Relaxed structures from a DFT study of N on Ge's site at the 30° Shockley partial in Ge (Fd-3m)

They can include metastable forms and reference structures, such as a clean host or a free molecule. Learned potentials proposed many of the starting structures, and made any amorphous part.

The defect in the dipole's cell (Ge575N, charge +1), relaxed in r2SCAN:
576
Lattice="21.4749 -19.7064 0.976 20.3655 19.7064 -0.8394 0 0 16.0607" pbc="T T T"
Ge 12.512 9.422 -0.337
Ge 28.782 10.232 -0.272
Ge 17.224 6.147 -0.161
Ge 26.502 6.957 -0.182
Ge 26.477 9.407 -0.195
Ge 14.848 10.243 -0.218
Ge 14.872 12.717 -0.198
Ge 17.281 3.688 -0.09
Ge 24.26 3.684 -0.069
Ge 24.195 6.137 -0.13
Ge 19.546 6.96 -0.131
Ge 19.524 9.419 -0.149
Ge 21.845 10.235 -0.145
Ge 21.851 12.693 -0.117
Ge 17.212 13.523 -0.128
Ge 24.166 13.512 -0.144
Ge 17.264 15.986 -0.052
Ge 24.2 15.969 -0.078
Ge 21.955 2.859 -0.043
Ge 19.606 16.808 -0.026
Ge 19.771 -0.415 0.1
Ge 15.2 0.404 0.077
Ge 22.08 0.405 0.085
Ge 19.899 -2.87 0.197
Ge 12.934 -0.432 0.156
Ge 12.972 -2.903 0.287
Ge 26.922 -2.848 0.278
Ge 29.328 -6.95 0.423
Ge 31.652 -3.623 0.443
Ge 10.749 -6.305 0.458
Ge 31.659 -6.111 0.522
Ge 10.741 -3.898 0.458
Ge 8.416 -7.038 0.588
Ge 6.138 -2.899 0.701
Ge 33.95 -2.74 0.864
Ge 6.194 -0.413 0.874
Ge 3.936 0.426 0.972
Ge 41.254 -0.425 1.113
Ge 38.961 0.427 1.17
Ge 4.228 2.884 1.199
Ge 33.96 -0.208 1.309
Ge 6.599 3.685 1.279
Ge 6.646 6.153 1.367
Ge 34.541 3.668 1.459
Ge 34.548 6.138 1.523
Ge 32.294 2.621 1.642
Ge 8.996 6.938 1.58
Ge 11.345 10.269 1.641
N 32.29 0.687 1.678
Ge 13.711 6.136 1.747
Ge 29.982 6.964 1.679
Ge 29.96 9.416 1.704
Ge 9.595 -0.654 1.792
Ge 11.434 2.808 1.753
Ge 13.755 3.67 1.833
Ge 27.679 6.143 1.812
Ge 16.038 6.963 1.829
Ge 16.025 9.429 1.804
Ge 25.315 10.225 1.819
Ge 25.314 12.675 1.843
Ge 18.462 2.863 1.942
Ge 25.443 2.862 1.939
Ge 20.776 3.681 1.948
Ge 27.741 3.689 1.864
Ge 20.715 6.137 1.885
Ge 23.028 6.955 1.874
Ge 23.003 9.409 1.859
Ge 18.355 10.24 1.853
Ge 18.369 12.703 1.881
Ge 20.697 13.519 1.899
Ge 30.585 -0.189 1.954
Ge 25.627 0.411 2.049
Ge 20.744 15.977 1.972
Ge 23.068 16.805 1.953
Ge 16.293 -0.421 2.137
Ge 23.303 -0.417 2.086
Ge 11.746 0.381 2.135
Ge 18.596 0.409 2.096
Ge 18.756 -16.808 2.186
Ge 21.083 -15.979 2.168
Ge 21.141 -13.517 2.244
Ge 21.079 -3.689 2.213
Ge 16.426 -2.877 2.227
Ge 23.398 -2.871 2.22
Ge 16.5 -12.727 2.296
Ge 23.471 -12.696 2.262
Ge 16.513 -10.264 2.327
Ge 23.496 -10.228 2.295
Ge 18.829 -9.432 2.289
Ge 25.831 -9.405 2.344
Ge 18.813 -6.972 2.279
Ge 25.837 -6.927 2.325
Ge 14.176 -6.168 2.345
Ge 21.131 -6.148 2.27
Ge 14.132 -3.713 2.292
Ge 28.173 -3.584 2.323
Ge 28.179 -6.083 2.403
Ge 9.58 -3.012 2.431
Ge 30.544 -2.7 2.394
Ge 30.492 -10.28 2.511
Ge 11.9 -9.465 2.452
Ge 11.884 -7.025 2.477
Ge 32.836 -6.949 2.57
Ge 7.257 -6.224 2.61
Ge 7.276 -3.784 2.653
Ge 35.173 -6.132 2.758
Ge 35.203 -3.649 2.831
Ge 7.57 0.373 2.799
Ge 37.574 -2.881 2.931
Ge 2.815 -0.428 2.972
Ge 0.528 0.418 3.028
Ge 37.75 -0.413 3.13
Ge 35.465 0.48 3.209
Ge 7.798 2.821 3.269
Ge 35.685 2.926 3.46
Ge 31.163 3.678 3.631
Ge 10.175 6.079 3.624
Ge 33.436 6.991 3.55
Ge 10.171 3.582 3.686
Ge 31.149 6.144 3.655
Ge 12.51 6.938 3.726
Ge 12.513 9.424 3.678
Ge 28.795 10.225 3.727
Ge 26.51 6.963 3.822
Ge 26.482 9.414 3.814
Ge 14.844 10.256 3.793
Ge 14.859 12.736 3.812
Ge 14.951 2.853 3.886
Ge 28.884 2.884 3.899
Ge 17.274 3.681 3.926
Ge 24.264 3.682 3.935
Ge 17.217 6.142 3.854
Ge 24.203 6.138 3.878
Ge 19.541 6.958 3.882
Ge 19.523 9.418 3.863
Ge 21.844 10.235 3.867
Ge 21.856 12.695 3.894
Ge 17.203 13.528 3.887
Ge 24.176 13.513 3.867
Ge 24.22 15.971 3.93
Ge 29.18 0.448 3.968
Ge 21.959 2.862 3.963
Ge 17.248 15.991 3.964
Ge 19.588 16.81 3.989
Ge 19.807 -0.414 4.092
Ge 26.827 -0.403 4.071
Ge 15.078 0.401 4.124
Ge 22.11 0.408 4.07
Ge 22.214 -16.817 4.164
Ge 17.634 -15.968 4.222
Ge 24.556 -15.987 4.19
Ge 17.6 -3.697 4.233
Ge 24.59 -3.68 4.246
Ge 19.904 -2.87 4.207
Ge 12.769 -0.457 4.232
Ge 17.667 -13.515 4.289
Ge 24.618 -13.524 4.272
Ge 19.986 -12.695 4.26
Ge 26.959 -12.714 4.339
Ge 19.998 -10.237 4.293
Ge 15.367 -9.433 4.344
Ge 22.321 -9.418 4.298
Ge 15.347 -6.98 4.338
Ge 22.307 -6.958 4.284
Ge 17.654 -6.153 4.286
Ge 24.635 -6.141 4.315
Ge 12.973 -2.905 4.308
Ge 26.919 -2.853 4.291
Ge 13.068 -10.278 4.422
Ge 26.988 -10.242 4.366
Ge 29.338 -6.942 4.442
Ge 29.326 -9.43 4.487
Ge 10.702 -6.176 4.481
Ge 31.672 -6.096 4.543
Ge 10.684 -3.712 4.489
Ge 31.699 -3.598 4.484
Ge 8.411 -7.031 4.597
Ge 6.181 -2.93 4.705
Ge 6.39 -0.462 4.82
Ge 34.067 -2.881 4.881
Ge 4.086 0.406 4.934
Ge 41.176 -0.422 5.142
Ge 34.356 -0.439 5.188
Ge 38.872 0.421 5.2
Ge 4.25 2.875 5.201
Ge 6.613 3.677 5.274
Ge 6.655 6.148 5.371
Ge 34.59 3.806 5.494
Ge 34.59 6.237 5.552
Ge 9.001 6.938 5.589
Ge 32.29 0.642 5.68
Ge 32.294 3.028 5.706
Ge 29.98 6.956 5.694
Ge 29.96 9.409 5.709
Ge 11.345 10.269 5.657
Ge 11.404 2.791 5.783
Ge 13.701 6.124 5.767
Ge 27.669 6.157 5.826
Ge 16.032 6.957 5.841
Ge 16.022 9.426 5.813
Ge 25.314 10.222 5.832
Ge 13.739 3.652 5.854
Ge 27.702 3.708 5.887
Ge 20.717 6.139 5.896
Ge 23.03 6.954 5.883
Ge 23.002 9.409 5.87
Ge 18.355 10.236 5.865
Ge 18.372 12.7 5.889
Ge 25.307 12.671 5.862
Ge 20.7 13.518 5.908
Ge 18.467 2.865 5.952
Ge 25.418 2.864 5.955
Ge 20.779 3.682 5.957
Ge 20.75 15.978 5.976
Ge 23.077 16.807 5.956
Ge 16.331 -0.422 6.101
Ge 23.276 -0.416 6.091
Ge 30.195 -0.42 6.131
Ge 18.623 0.41 6.076
Ge 25.586 0.412 6.054
Ge 18.744 -16.819 6.209
Ge 21.072 -15.986 6.186
Ge 21.079 -3.686 6.226
Ge 16.431 -2.878 6.231
Ge 23.395 -2.87 6.232
Ge 21.127 -13.526 6.261
Ge 16.535 -12.676 6.315
Ge 23.456 -12.704 6.279
Ge 16.53 -10.228 6.345
Ge 23.48 -10.242 6.311
Ge 18.843 -9.413 6.307
Ge 18.819 -6.959 6.297
Ge 25.805 -6.965 6.341
Ge 21.134 -6.143 6.285
Ge 14.138 -3.717 6.31
Ge 28.101 -3.681 6.343
Ge 11.576 0.355 6.258
Ge 11.901 -9.474 6.434
Ge 25.811 -9.43 6.361
Ge 11.889 -7.034 6.437
Ge 14.181 -6.172 6.35
Ge 28.137 -6.148 6.423
Ge 30.44 -2.858 6.433
Ge 30.493 -10.281 6.525
Ge 32.837 -6.951 6.595
Ge 7.249 -6.23 6.628
Ge 9.548 -3.001 6.58
Ge 7.254 -3.792 6.7
Ge 35.179 -6.159 6.805
Ge 35.227 -3.689 6.909
Ge 2.872 -0.424 6.92
Ge 7.386 0.409 6.922
Ge 37.58 -2.885 6.968
Ge 0.577 0.418 6.986
Ge 37.709 -0.414 7.208
Ge 9.526 -0.649 7.255
Ge 35.389 0.463 7.33
Ge 7.761 2.843 7.302
Ge 35.657 2.922 7.479
Ge 10.165 6.083 7.643
Ge 33.429 7.027 7.585
Ge 10.153 3.588 7.707
Ge 31.119 3.766 7.746
Ge 31.124 6.209 7.715
Ge 12.505 6.936 7.743
Ge 12.513 9.42 7.694
Ge 28.783 10.227 7.729
Ge 26.499 6.963 7.839
Ge 26.475 9.411 7.829
Ge 14.852 10.236 7.813
Ge 14.879 12.705 7.836
Ge 14.968 2.852 7.897
Ge 28.851 2.904 7.898
Ge 17.282 3.69 7.938
Ge 24.194 6.139 7.893
Ge 17.224 6.151 7.868
Ge 19.547 6.961 7.896
Ge 19.524 9.421 7.878
Ge 21.845 10.235 7.883
Ge 21.848 12.694 7.911
Ge 17.216 13.518 7.9
Ge 24.165 13.512 7.883
Ge 24.198 15.97 7.95
Ge 21.947 2.86 7.98
Ge 24.248 3.685 7.954
Ge 17.278 15.98 7.981
Ge 19.615 16.807 8.003
Ge 19.771 -0.414 8.111
Ge 26.7 -0.419 8.103
Ge 15.205 0.403 8.106
Ge 22.078 0.406 8.084
Ge 28.967 0.455 8.057
Ge 22.226 -16.818 8.171
Ge 17.618 -15.979 8.24
Ge 24.567 -15.993 8.193
Ge 17.595 -3.689 8.249
Ge 19.9 -2.868 8.222
Ge 12.937 -0.432 8.186
Ge 17.661 -13.521 8.309
Ge 24.622 -13.531 8.279
Ge 19.98 -12.702 8.279
Ge 26.963 -12.727 8.349
Ge 19.994 -10.243 8.31
Ge 22.315 -9.426 8.316
Ge 22.298 -6.967 8.301
Ge 24.621 -6.154 8.331
Ge 17.647 -6.145 8.303
Ge 24.568 -3.695 8.264
Ge 12.973 -2.904 8.315
Ge 26.887 -2.871 8.309
Ge 26.985 -10.255 8.38
Ge 13.053 -10.236 8.447
Ge 15.365 -9.422 8.364
Ge 15.34 -6.972 8.358
Ge 29.323 -9.442 8.505
Ge 29.327 -6.959 8.462
Ge 10.751 -6.307 8.484
Ge 10.742 -3.899 8.486
Ge 31.669 -3.62 8.52
Ge 8.418 -7.042 8.601
Ge 31.664 -6.111 8.568
Ge 6.137 -2.902 8.729
Ge 34.033 -2.835 8.905
Ge 6.189 -0.415 8.9
Ge 3.927 0.425 8.997
Ge 41.268 -0.425 9.122
Ge 38.98 0.425 9.185
Ge 4.227 2.882 9.227
Ge 6.598 3.683 9.309
Ge 34.244 -0.385 9.361
Ge 6.644 6.151 9.398
Ge 34.559 3.779 9.523
Ge 34.585 6.216 9.567
Ge 8.995 6.935 9.611
Ge 29.945 7.035 9.719
Ge 29.941 9.466 9.731
Ge 11.346 10.261 9.674
Ge 9.593 -0.656 9.823
Ge 11.435 2.808 9.784
Ge 32.257 3.009 9.752
Ge 13.713 6.135 9.778
Ge 27.66 6.165 9.844
Ge 16.026 9.43 9.84
Ge 25.316 10.227 9.847
Ge 13.757 3.668 9.864
Ge 27.697 3.712 9.911
Ge 20.716 6.138 9.914
Ge 16.04 6.963 9.862
Ge 23.03 6.955 9.903
Ge 23.004 9.41 9.887
Ge 18.358 10.239 9.884
Ge 18.371 12.702 9.914
Ge 25.313 12.676 9.871
Ge 20.698 13.518 9.931
Ge 18.463 2.864 9.971
Ge 25.409 2.869 9.969
Ge 20.776 3.681 9.977
Ge 20.747 15.978 10.006
Ge 23.07 16.805 9.985
Ge 23.236 -0.419 10.111
Ge 30.078 -0.401 10.084
Ge 18.609 0.41 10.123
Ge 25.521 0.414 10.086
Ge 18.762 -16.814 10.22
Ge 21.086 -15.985 10.196
Ge 21.071 -3.691 10.242
Ge 23.382 -2.873 10.25
Ge 16.304 -0.418 10.165
Ge 11.746 0.38 10.165
Ge 21.137 -13.527 10.274
Ge 16.527 -12.682 10.333
Ge 23.464 -12.71 10.291
Ge 23.48 -10.248 10.325
Ge 18.839 -9.417 10.321
Ge 18.816 -6.963 10.309
Ge 21.128 -6.146 10.3
Ge 14.136 -3.708 10.322
Ge 16.431 -2.874 10.256
Ge 16.528 -10.232 10.36
Ge 25.809 -9.437 10.375
Ge 25.797 -6.973 10.356
Ge 14.178 -6.161 10.376
Ge 28.125 -6.153 10.438
Ge 28.079 -3.688 10.359
Ge 30.397 -2.83 10.439
Ge 32.227 0.646 10.361
Ge 30.491 -10.286 10.543
Ge 11.897 -9.452 10.486
Ge 11.886 -7.015 10.508
Ge 9.581 -3.015 10.46
Ge 32.844 -6.961 10.608
Ge 7.261 -6.234 10.634
Ge 7.277 -3.791 10.68
Ge 35.189 -6.166 10.808
Ge 7.564 0.37 10.828
Ge 35.235 -3.7 10.891
Ge 37.601 -2.896 10.97
Ge 2.809 -0.428 11
Ge 0.519 0.417 11.061
Ge 37.883 -0.439 11.19
Ge 35.634 0.408 11.272
Ge 7.796 2.819 11.3
Ge 35.699 2.891 11.468
Ge 33.43 7.019 11.593
Ge 10.17 3.58 11.716
Ge 31.096 3.89 11.722
Ge 10.174 6.077 11.655
Ge 31.095 6.294 11.722
Ge 12.516 9.418 11.711
Ge 12.511 6.933 11.758
Ge 26.477 9.424 11.848
Ge 28.79 10.236 11.774
Ge 14.847 10.252 11.836
Ge 14.954 2.853 11.917
Ge 28.87 2.893 11.903
Ge 17.22 6.141 11.886
Ge 24.199 6.142 11.914
Ge 19.544 6.957 11.914
Ge 26.502 6.976 11.859
Ge 19.525 9.417 11.895
Ge 21.847 10.234 11.899
Ge 14.865 12.731 11.866
Ge 21.858 12.694 11.926
Ge 17.208 13.522 11.926
Ge 24.178 13.512 11.898
Ge 21.951 2.863 11.999
Ge 17.277 3.68 11.958
Ge 24.252 3.687 11.974
Ge 17.256 15.982 12.008
Ge 24.221 15.971 11.963
Ge 19.595 16.809 12.028
Ge 19.803 -0.412 12.135
Ge 26.644 -0.416 12.127
Ge 22.102 0.41 12.122
Ge 28.904 0.423 12.057
Ge 22.216 -16.82 12.196
Ge 17.633 -15.973 12.249
Ge 24.557 -15.991 12.22
Ge 19.906 -2.868 12.242
Ge 15.086 0.401 12.154
Ge 17.673 -13.517 12.318
Ge 24.616 -13.529 12.303
Ge 19.988 -12.699 12.292
Ge 19.995 -10.241 12.325
Ge 22.315 -9.426 12.33
Ge 22.295 -6.967 12.317
Ge 24.616 -6.155 12.347
Ge 17.657 -6.147 12.319
Ge 17.602 -3.693 12.266
Ge 24.561 -3.698 12.281
Ge 12.975 -2.903 12.338
Ge 26.873 -2.865 12.323
Ge 12.774 -0.455 12.263
Ge 26.957 -12.718 12.371
Ge 26.984 -10.248 12.397
Ge 15.371 -9.418 12.378
Ge 15.35 -6.969 12.371
Ge 13.071 -10.258 12.459
Ge 29.324 -9.437 12.52
Ge 29.333 -6.953 12.471
Ge 10.702 -6.173 12.514
Ge 10.685 -3.71 12.52
Ge 31.683 -3.605 12.505
Ge 8.409 -7.024 12.635
Ge 31.67 -6.099 12.569
Ge 6.184 -2.936 12.735
Ge 34.068 -2.849 12.887
Ge 6.385 -0.466 12.851
Ge 32.31 0.636 12.92
Ge 4.079 0.404 12.969
Ge 34.444 -0.418 13.244
Ge 41.202 -0.426 13.201
Ge 4.249 2.874 13.234
Ge 38.912 0.417 13.272
Ge 6.612 3.676 13.306
Ge 6.654 6.148 13.403
Ge 34.583 3.782 13.493
Ge 32.294 2.98 13.613
Ge 34.595 6.216 13.569
Ge 9.001 6.937 13.621
Ge 11.346 10.268 13.686
Ge 11.404 2.79 13.814
Ge 13.702 6.122 13.799
Ge 29.964 6.993 13.781
Ge 29.952 9.435 13.775
Ge 13.739 3.65 13.885
Ge 27.703 3.715 13.9
Ge 20.717 6.139 13.931
Ge 27.663 6.163 13.861
Ge 16.033 6.953 13.875
Ge 23.03 6.955 13.92
Ge 16.025 9.421 13.85
Ge 23.003 9.409 13.905
Ge 18.356 10.234 13.899
Ge 25.314 10.223 13.869
Ge 18.375 12.697 13.927
Ge 25.308 12.672 13.897
Ge 20.703 13.516 13.942
Ge 30.286 -0.355 13.964
Ge 18.468 2.864 13.988
Ge 25.42 2.867 13.989
Ge 20.781 3.682 13.995
Ge 20.752 15.975 14.013
Ge 23.078 16.806 13.991
Ge 16.332 -0.421 14.138
Ge 18.626 0.41 14.118
Ge 25.563 0.416 14.149
Ge 18.756 -16.818 14.234
Ge 21.079 -15.984 14.217
Ge 23.262 -0.415 14.163
Ge 21.132 -13.524 14.293
Ge 16.534 -12.679 14.339
Ge 23.459 -12.702 14.311
Ge 23.482 -10.24 14.342
Ge 18.842 -9.414 14.338
Ge 18.818 -6.96 14.33
Ge 21.133 -6.143 14.32
Ge 14.139 -3.714 14.344
Ge 21.078 -3.687 14.264
Ge 16.432 -2.877 14.265
Ge 23.393 -2.869 14.273
Ge 11.576 0.355 14.287
Ge 16.531 -10.23 14.374
Ge 25.813 -9.426 14.392
Ge 25.808 -6.959 14.369
Ge 14.182 -6.169 14.384
Ge 28.14 -6.135 14.445
Ge 28.105 -3.663 14.36
Ge 30.431 -2.798 14.422
Ge 11.9 -9.467 14.473
Ge 11.889 -7.029 14.473
Ge 30.493 -10.281 14.556
Ge 32.839 -6.951 14.618
Ge 9.549 -3.001 14.611
Ge 7.25 -6.23 14.668
Ge 7.254 -3.792 14.736
Ge 35.169 -6.125 14.845
Ge 35.197 -3.638 14.94
Ge 37.57 -2.877 14.998
Ge 2.876 -0.426 14.965
Ge 0.585 0.418 15.04
Ge 7.384 0.409 14.952
Ge 9.526 -0.648 15.284
Ge 37.696 -0.412 15.273
Ge 7.761 2.842 15.333
Ge 35.377 0.45 15.369
Ge 35.676 2.902 15.464
Ge 33.435 7.005 15.602
Ge 10.152 3.588 15.737
Ge 31.19 3.639 15.727
Ge 10.165 6.083 15.674
Ge 31.163 6.118 15.739
Ge 12.504 6.938 15.773
Ge 14.966 2.852 15.929
Ge 28.885 2.9 15.89
Ge 29.183 0.474 16.023
Ge 26.853 -0.399 16.132
Ge 22.227 -16.817 16.206
Ge 24.567 -15.99 16.227
Ge 17.624 -15.979 16.259
Ge 17.663 -13.523 16.333
Ge 24.624 -13.528 16.311
Ge 19.982 -12.699 16.309
Ge 19.999 -10.24 16.341
Ge 22.321 -9.418 16.347
Ge 22.31 -6.958 16.333
Ge 17.645 -6.149 16.336
Ge 17.593 -3.692 16.283
Ge 24.593 -3.679 16.298
Ge 26.964 -12.723 16.381
Ge 26.988 -10.25 16.41
Ge 15.364 -9.431 16.394
Ge 15.338 -6.978 16.39
Ge 24.637 -6.139 16.362
Ge 13.055 -10.252 16.477
Ge 29.323 -9.435 16.535
